DFT results

Compound & Space group & Case & Functional & Volume [Å³/atom] \\
\hline
InCu7O4 & C2/m & - & r2SCAN & 14.2 \\
Zr4HfAlN6 & C2/m & +1% biaxial strain in the (001) plane & r2SCAN & 13.0 \\
triclinic ReWCr₁₀ & #2 & - & HSE06 & 11.9 \\
Ta5Mo2 & C2/m & - & r2SCAN & 17.3 \\
CsNaMnH6 & F-43m & - & MACE-MPA-0 (machine-learned potential) & 16.9 \\
monoclinic HfNbSeTe₃ & #6 & - & rVV10 & 28.1 \\
MoTaS4 & P-6m2 & -1% uniaxial strain along [0001] & LDA & 17.3 \\
monoclinic Cd₃Zn₂Se₃Te₂ & #8 & uniaxially strained by -1.5% along [100] & Stillinger-Weber (force field) & 27.7 \\